Calculated properties

Sc-Fe-Co compound Sc₄FeCo [P4/mmm, #123]; optPBE-vdW; heat of formation: -0.2 eV atom⁻¹